1. gas-phase ligand-exchange reaction Pt(CH<sub>3</sub>)<sub>2</sub>(CO)<sub>2</sub> + GeH<sub>4</sub> → PtH(CH<sub>3</sub>)(CO)<sub>2</sub> + GeH<sub>3</sub>CH<sub>3</sub>: ωB97M-V//ωB97X-D3(BJ) (remark: not checked against measurements) ΔH<sub>r</sub>(T = 298 K) -30.3 kJ/mol, Gibbs free energy of reaction at 100 °C and 1 bar -37.6 kJ/mol, Gibbs free energy of reaction at 200 °C and 1 bar -39.8 kJ/mol, Gibbs free energy of reaction at 300 °C and 1 bar -42.2 kJ/mol, Gibbs free energy of reaction at 400 °C and 1 bar -44.5 kJ/mol
2. insertion RuCl₂(CO)₃(g) + SiF₂(g) → Ru(SiClF₂)Cl(CO)₃(g): transition-state theory with Eckart tunneling on CCSD(T)//ωB97X-D3(BJ) (ωB97X-V for some structures) (remark: the same calculation in ωB97M-V missed its lab check on rates; in ωB97M-V at 300 °C it's limited by collisions, so only an upper bound; part of the path wasn't followed, so the barrier may be higher; overstated, as the saddle lies below the reactants; may be far slower at low pressure; its basis overbinds saddles with such heavy atoms, so the barrier is probably too low) log10 of the bimolecular rate constant in cm³/(molecule·s) at 100 °C (high-pressure limit) -9.5, log10 of the bimolecular rate constant in cm³/(molecule·s) at 200 °C (high-pressure limit) -9.5, log10 of the bimolecular rate constant in cm³/(molecule·s) at 300 °C (high-pressure limit) -9.4, log10 of the bimolecular rate constant in cm³/(molecule·s) at 400 °C (high-pressure limit) -9.4
3. monoclinic zirconium dioxide, F on the O site adjacent to Y on the Zr site, ground-state configuration in each charge state: DD-r²SCAN (remark: not checked against measurements) defect relaxation volume in charge state +1 at E<sub>F</sub> = E<sub>VBM</sub> 5.7 Å³, charge-state +1 relaxation volume, Fermi level pinned to the conduction band edge 6.0 Å³
4. the aqueous cleavage of the In-P bond of In(OH)2(H2O)-PH2 (a cluster model of InP) by water, 2 further explicit waters, in pure water, hydrolysis: r²SCAN-D4/SMD//B3LYP-D4 (remark: this method missed its lab check; includes the metal's uptake of water; the metal may hold too few waters) Gibbs free energy of TS2 (In–P bond cleavage) relative to the separated reactants at 25 °C 29.9 kJ/mol, Gibbs free energy of the product complex relative to the separated reactants at 25 °C 23.1 kJ/mol
5. fluorinated (001) surface of monoclinic HfO<sub>2</sub> with a bridging F coverage of 7.6 nm⁻², F atom (in C4F5; bonded to C, and to Hf of the surface) of reacted hexafluorobutadiene (split into C4F5 (on Hf and O) and F (on Hf)), areal coverage of 0.95 per square nanometer: PBEsol ΔSCF on r²SCAN+rVV10 geometries (remark: not checked against measurements; one of several forms of this termination; the surface is metastable, as it has a lower form; other products may be lower) E<sub>B</sub>(F 1s) minus E<sub>B</sub> of F bonded to C in gaseous C<sub>4</sub>F<sub>6</sub> (F–C 1.35 Å) -0.32 eV
6. β-Si3N4(0001) with 6.0 NH2 and 6.0 NH per nm², reaction N-SiI3* + NH3 → N-SiI2(NH2)* + HI (co-reactant's ligand exchange; following N-H* + SiI4 → N-SiI3* + HI; the grafted Si is bonded to one NH of the surface), 1.50 nm² cell: rev-vdW-DF2//r²SCAN+rVV10 (remark: not checked against measurements) E<sub>ads</sub> before reaction (negative = bound) -0.44 eV, net energy change from isolated reactants to isolated products 0.19 eV, final-state energy with the by-product desorbed, referenced to the isolated reactants (best site found) 0.11 eV, reaction energy from isolated reactants to adsorbed products (before desorption) -0.14 eV, ΔE<sub>des</sub> (gaseous product) 0.34 eV
7. H* on Mo(321) with 3.6 pre-adsorbed N(CH<sub>3</sub>)<sub>2</sub>* per nm², slab cell with a surface area of 1.11 nm²: rev-vdW-DF2 shortest interfacial H–Mo bond, adsorbate H to surface Mo 1.88 angstrom
8. defect complex of an oxygen vacancy and an added nitrogen atom near the a-HfO<sub>2</sub>/a-In<sub>3</sub>GaZn<sub>2</sub>O<sub>8</sub> heterointerface, a-HfO<sub>2</sub> side of interface 2, d = 0.0 Å: HSE06 (remark: one site in one model; shallow levels aren't counted; a nearby site is lower; a lower state of another sort isn't counted; includes a wider rearrangement of the stack; a more oxidized form may be more stable) preferred charge state for a Fermi level at the valence band top of amorphous In<sub>3</sub>GaZn<sub>2</sub>O<sub>8</sub> 5 e
9. Ru(cyclo[CH<sub>2</sub>CHCHCHCHCH])(a) → Ru(a) + cyclo[CH<sub>2</sub>CHCHCHCHCH](a) on the Ru(10-15) facet precovered by O at 11.8 per nm², slab cell with a surface area of 1.35 nm²: harmonic transition-state theory on rev-vdW-DF2 (remark: this method missed its lab check on clean surfaces' barriers; the layer rearranges into a higher form than its reference, and a lower one may exist; the barrier may be too high, as the path starts above the reactants' lowest state; the search may have missed a lower arrangement of the layer; a lower path may have been missed; only an estimate, as no saddle converged) 200 °C forward rate constant, log10(k/s⁻¹) -4.3, 300 °C forward rate constant, log10(k/s⁻¹) -1.3, 400 °C forward rate constant, log10(k/s⁻¹) 0.8
10. a shorted capacitor of polar (Pca21) Hf0.5Zr0.5O2 (001) between VO2-ended SrVO3(001) electrodes, 8 cation planes thick, ordered alloy, cubic perovskite SrVO3 strained to fit the film, abrupt single-domain model, polarization counted from cubic fluorite: LDA on r²SCAN+rVV10 geometries (remark: not checked against measurements; the electrode is strained by up to 6.8%; an electrode reconstructed; sensitive to spin) out-of-plane E-field in the film (negative if depolarizing) 2.0 MV/cm
11. α-cristobalite SiO<sub>2</sub>(101) surface with a single-silanol density of 4.9 nm⁻², reaction O-Mn(C5H5)* + NH3 → O-Mn(NH2)* + CpH (co-reactant's ligand exchange; following O-H* + MnCp2 → O-Mn(C5H5)* + CpH; the grafted Mn is bonded to one O and one OH of the surface), in-plane supercell area 1.63 nm²: transition-state theory on HSE06-D3(BJ)//r²SCAN+rVV10 (remark: r2SCAN+rVV10 missed its lab check on barriers; the products lie above the transition state; the reference surface isn't in its lowest form) log₁₀ of the rate of crossing the barrier from the gas, per free site, in s⁻¹, at p = 1 Torr and T = 200 °C -1.5, log₁₀ of the rate of crossing the barrier from the gas, per free site, in s⁻¹, at p = 1 Torr and T = 300 °C -0.9, log₁₀ of the rate of crossing the barrier from the gas, per free site, in s⁻¹, at p = 1 Torr and T = 400 °C -0.4, base-10 logarithm of the rate constant (s⁻¹) at 100 °C, with the adsorbed state as the initial state -4.4, base-10 logarithm of the rate constant (s⁻¹) at 200 °C, with the adsorbed state as the initial state -0.9, base-10 logarithm of the rate constant (s⁻¹) at 300 °C, with the adsorbed state as the initial state 1.4
12. bare Pt(111) surface, ordered monolayer of the alkyne C20H38 (R-C≡CH → RCC* + ½ H2, R = octadecyl): rev-vdW-DF2 (remark: not checked against measurements; a small difference, which magnifies errors; at one density or more, includes a rearrangement of the surface) differential reaction energy per molecule from 3.75 to 4.28 molecules/nm² (negative = favorable) -2.4 eV, differential reaction energy per molecule from 4.28 to 5.00 molecules/nm² (negative = favorable) -2.4 eV
13. gaseous HfCl2(OMe), name: dichloro(methoxo)hafnium: G0W0@ωB97X-D3(BJ)//ωB97X-D3(BJ) (remark: not checked against measurements) vertical ionization energy from occupied level 7 (counted from the HOMO, degenerate levels as one) 12.8 eV, vertical ionization energy from occupied level 8 (counted from the HOMO, degenerate levels as one) 13.3 eV, vertical ionization energy from occupied level 9 (counted from the HOMO, degenerate levels as one) 16.2 eV, vertical ionization energy from occupied level 10 (counted from the HOMO, degenerate levels as one) 16.3 eV, vertical ionization energy from occupied level 11 (counted from the HOMO, degenerate levels as one) 22.7 eV, vertical ionization energy from occupied level 12 (counted from the HOMO, degenerate levels as one) 24.4 eV
14. CCCH<sub>2</sub>O* → CH<sub>2</sub>CC* + O* on Ir(100): rev-vdW-DF2 d<sub>TS</sub>(C-O), breaking bond 2.16 angstrom, magnitude of the TS imaginary frequency with the slab atoms held fixed 364 cm-1, transition-state net Bader charge of the adsorbate -1.01 e, zero-point energy correction to the forward activation energy -0.10 eV
15. (Mg, Zr) co-doped layered hexagonal AlN with 16.7% Mg and 16.7% Zr on the cation sites, layers held flat, on a wurtzite-phase (0001) template at 0% epitaxial strain, single quasirandom Al<sub>32</sub>Mg<sub>8</sub>Zr<sub>8</sub>N<sub>48</sub> supercell: HSE06 on r²SCAN+rVV10 geometries (remark: not checked against measurements) valence band maximum relative to that of the wurtzite film, aligned at the anions 0.84 eV, lowest unoccupied eigenvalue with the wurtzite film's set to zero (anion alignment) -0.66 eV
16. gaseous NbF5(NCMe), name: (acetonitrile)pentafluoroniobium: ωB97M-V//ωB97X-D3(BJ) (remark: not checked against measurements) adiabatic ionisation potential (AIP) for forming the rearranged cation 11.66 eV, vertical electron affinity 0.44 eV, VDE of the anion (dissociated into weakly bound fragments) 3.19 eV
17. a-In–Ga–Zn–O with cation ratio In:Ga:Zn = 5:1:6, In atom (with a share of the trapped electrons; neighbours O at 2.13, 2.13 and 2.22 Å; nearest metal Ga at 2.95 Å; 1.57 Å from the defect) at an O vacancy (charge 0; the missing O was bonded to 2 In and 1 Ga; nearest metals In at 1.6 Å, Ga at 1.7 Å, In at 2.4 Å, Zn at 3.3 Å and In at 3.6 Å): HSE06 on r²SCAN geometries (remark: such values missed their lab check, which had only other elements; a learned potential made the glass; it may ionize in a larger cell) ¹¹⁵In quadrupolar coupling constant C_Q 256 MHz, quadrupolar asymmetry 0.58
18. a-In–Ga–Zn–O with cation ratio In:Ga:Zn = 2:1:2, O atom (bonded to 1 In, 1 Ga and 1 Zn; to 1 In, 1 Ga and 2 Zn without the defect; 2.70 Å from the defect) at an O vacancy (charge 0; the missing O was bonded to 1 In, 1 Ga and 1 Zn; nearest metals Ga at 1.7 Å, Zn at 1.8 Å, Zn at 2.6 Å, In at 2.9 Å and Ga at 3.7 Å): r2SCAN (remark: such values missed their lab check; a learned potential made the glass; the sign means little, as η is near 1) nuclear quadrupole coupling constant C_Q of ¹⁷O 4.68 MHz, quadrupolar asymmetry 0.99
19. magnesium aluminate spinel, Ta interstitial, chemical potentials referenced to the elemental phases: HSE06 (remark: a lower state may be missing; an unsure finite-size correction; a hybrid suits this metal reservoir poorly; not checked against measurements) formation energy at the VBM for charge state +5 -10.74 eV
20. alpha-Al2O3 (R-3c), Cu on Al's site, net spin 1 μB at charge +1 and 2 μB at charge 0: DD-r²SCAN (remark: such values missed their lab check) vertical optical emission energy, conduction band to defect, charge +1 before capture 7.53 eV, vertical hole photoionization energy of the defect in charge state +1 2.62 eV
21. C-for-Si substitution at the CSL interface of tetragonal MoSi<sub>2</sub>(110) and TiN(111) (N-terminated), one impurity atom per 0.71 nm², near-coincidence match of 4:9 surface cells, in-plane rotation 0.1°, misfit accommodated by straining TiN 0.9% and 0.6%: r2SCAN (remark: not checked against measurements; an idealized interface, with no sites tried inside the TiN; the fracture surfaces are metastable) ΔE<sub>FS</sub> of a substitutional solute, bulk MoSi<sub>2</sub> site to MoSi<sub>2</sub> fracture surface (negative if bound) -2.63 eV
22. bare Si(100), with buckled dimers (p(2×2)), one impact of a neutral 25 eV Xe atom, incident along the normal, aimed at a point 0.1 Å from the highest Si atom, on a line that passes 0.10 Å from Si at the top and 1.82 Å from Si 1.4 Å below the top, slab at 0 K, depths below the host's highest atom, negative above it: r²SCAN molecular dynamics (remark: the slab is thin for this impact; one trajectory, not a mean) projectile depth position (t = 59.4 fs) -0.97 angstrom, projectile depth position (t = 75.9 fs) -0.35 angstrom, projectile depth position (t = 153.5 fs) 1.61 angstrom, projectile depth position (t = 278.4 fs) 1.74 angstrom, projectile depth position (t = 422.4 fs) -0.76 angstrom, projectile depth position (t = 509.4 fs) -2.65 angstrom
23. thermal ALD of Cu on Cu(111) from [Cu(iPr-amd)]2, then O2, then H2, doses: 10 Pa for 2 s then 100 Pa for 10 s then 100 Pa for 10 s, with 5 s purges, iPr-amd: N,N'-diisopropylacetamidinate: a mean-field microkinetic model on rev-vdW-DF2 (worse than guessing on published processes) (remark: this model missed its lab check; the precursor already loosens a ligand as it lands; the model has no sink for the precursor's carbon, so any that stays limits growth; saturation is unsure, as dense layers rebuild the surface; unlimited, CVD-like growth from an endless supply of gas) net Cu loading per cycle at T = 200 °C 32 atoms/nm², net Cu loading per cycle at T = 300 °C 4300 atoms/nm²
24. HZO (Pc), N on the O site adjacent to Ti on the Hf site, polar orthorhombic phase, Hf and Zr in alternate (001) planes, charge +3, at a 3-fold site of O, C1 symmetry, atom: the defect's N, with 2 O, 1 Ti and 1 Hf as neighbours: r2SCAN Einstein wavenumber ν̃_E in the stiffest direction with the remaining atoms held fixed 779 cm-1, single-atom vibrational frequency along the axis of intermediate stiffness with all other atoms frozen 593 cm-1, Einstein wavenumber along the softest principal axis (all other atoms fixed) 573 cm-1
25. gaseous V(NCO)4⁻, anion of: tetrakis(isocyanato)vanadium: ωB97M-V//ωB97X-D3(BJ) ground state multiplicity M 3
26. Cr at the metal/ceramic-type coincidence boundary joining Cu(111) to the Si-terminated (111) face of 3C-SiC, one impurity atom per 0.72 nm², near-coincidence match of 13:9 surface cells, in-plane rotation 13.9°, misfit accommodated by straining SiC -1.4% and -1.4%: r2SCAN (remark: this method missed its lab check; an idealized interface, with no sites tried inside the SiC; the conductor would break within itself first; includes a transfer of charge that parted faces wouldn't have) Rice-Wang strengthening energy per solute atom (positive = strengthening, negative = embrittling), solute remaining on the SiC surface -0.09 eV, change in ideal work of separation per unit area on solute segregation, solute remaining on the SiC surface -0.02 J m⁻²
27. reaction Hf(NH2)CpCl* + H* → Hf(NH2)(Cp)* + HCl* on Hf/N-terminated HfN(100): r²SCAN+rVV10//rev-vdW-DF2 (remark: the same calculation in rev-vdW-DF2 missed its lab check; freeing the products takes more than this barrier; probably too high; only an estimate, as no saddle converged; a reactant or product has no intact minimum) transition-state energy relative to the separately adsorbed reactants 3.13 eV
28. clean Co(0001) surface, C atom (bonded to H, 2 C and Mo; C-C 1.45 to 1.46 Å, C-Mo 2.23 Å) of intact adsorbed Mo(C6H6)2, areal coverage of 1.19 per square nanometer: RPBE ΔSCF on r²SCAN+rVV10 geometries (remark: not checked against measurements; partly dissociated, with a bond stretched by over 18%) core-level C 1s binding-energy shift (relative to C bonded to H, 2 C and Mo in gaseous Mo(C6H6)2, after adding the adsorbate-free surface's work function) -1.32 eV
29. a-In–Ga–Zn–O with cation ratio In:Ga:Zn = 3:1:1, 13 O atoms (those within 4 Å of the defect) at an O vacancy (charge +2; the missing O was bonded to 1 In and 2 Ga; nearest metals Ga at 2.1 Å, Ga at 2.2 Å, In at 2.8 Å, In at 3.4 Å and In at 3.5 Å): r2SCAN (remark: not checked against measurements; a learned potential made the glass; without the cell's charged background, about 0.2 eV higher per unit of positive charge) average O 1s XPS binding-energy shift (initial-state approximation, referenced to the same atoms without the defect) 0.27 eV
30. diamond-cubic germanium, Al substitutional adjacent to the Li interstitial, at the measured lattice, charge 0, C3v symmetry, local vibrational mode: the 4th highest of 4, shared by the defect's Al and Li: r2SCAN isotope shift Δω of the harmonic mode frequency for the ⁶Li defect relative to the ⁷Li defect 14.9 cm-1
31. amorphous In-Ga-Zn oxide (In:Ga:Zn = 1:1:4), O atom (bonded to 1 Ga and 3 Zn; 2.97 Å from the defect) at interstitial H (charge -1; as a hydroxyl; nearest metals Zn at 2.5 Å, In at 2.6 Å, Zn at 2.9 Å, In at 2.9 Å and Zn at 3.4 Å): LAK on r²SCAN geometries (remark: such values missed their lab check; a learned potential made the glass; metals trap two of the electrons, and in HSE06 such forms are almost never as stable as charge +1; includes a lasting rearrangement of the glass) nuclear quadrupole coupling constant C_Q of ¹⁷O 2.73 MHz
32. cubic boron nitride, vanadium on the B site, M<sub>tot</sub> = 0 μ_B at q = +2, M<sub>tot</sub> = 1 μ_B at q = +1: HSE06 generalized coordinate change ΔQ, charge states +2/+1 0.54 amu^½ Å, largest shift in atomic position between the relaxed +2 and +1 charge states 0.05 angstrom